DFT results

compound & case & method & remark & N-H bond distance [Å] & N-Si bond distance [Å] & nitrogen–nickel bond distance to the adsorbate [Å] & H···N hydrogen-bond length (as donor) [Å] \\
\hline
β-Si3N4(0001) with 6.0 NH2 and 6.0 NH per nm² & surface N atom (bonded to 2 H and Si, and to Ni of the adsorbate; donating an H bond to N; level with the adsorbate-free surface's top heavy atom) beside the adsorbed product of the step Ni(CO)4 → Ni(CO)3* + CO, coverage 0.67 per nm² & r2SCAN+rVV10 & the product may have lower forms & 1.02 & 1.77 & 2.08 & 2.04 \\